Calculated properties

[a mean-field microkinetic model on optB88-vdW//rev-vdW-DF2 (worse than guessing on published processes)] thermal ALD cycle MoBr4 / purge / SiH4 / purge for Mo on Mo(110), doses: 10 Pa for 2 s then 100 Pa for 10 s, with 5 s purges (remark: this model missed its lab check; some by-products' volatility is assumed; self-limited growth, with solid MoSi2 favoured): net Mo deposition per ALD cycle at 200 °C = 3.6 atoms/nm²